Q: What does HSE06 on r2SCAN geometries give for an O atom (bonded to 4 Zn; to 5 Zn without the defect; 3.59 Å from the defect) at an O vacancy holding one H (charge +1; as H on metal; the missing O was bonded to 1 In, 2 Ga and 1 Zn; nearest metals Ga at 1.7 Å, In at 2.5 Å, Ga at 2.6 Å, Zn at 2.7 Å and Ga at 3.4 Å) in amorphous InGaZnO4 with a low mass density of 5.53 g cm⁻³ (remark: such values missed their lab check; a learned potential made the glass)?
A: The ¹⁷O C_Q is 2.27 MHz.

Task: estimate the optB88-vdW//r2SCAN+rVV10 result for the reaction O-H* + MoCl5 → O-MoCl4* + HCl at a full inhibitor layer of HCOOH (bound by HCOOH + OH* → CHO2* + H2O; 4.1 per nm²), less one molecule per cell, on amorphous SiO2 with 4.1 OH per nm² (1.45 nm² cell) (remark: not checked against measurements; one patch of a glass that a learned potential made; the slab has a lower form).
Answer: transition-state energy relative to the separated reactants 0.69 eV, activation energy from the adsorbed state 1.75 eV, E_TS(inhibited) − E_TS(uninhibited), each at its best site 1.31 eV, reaction energy with the products still adsorbed, referenced to the separated reactants -0.38 eV and reaction energy between isolated reactants and isolated products 0.09 eV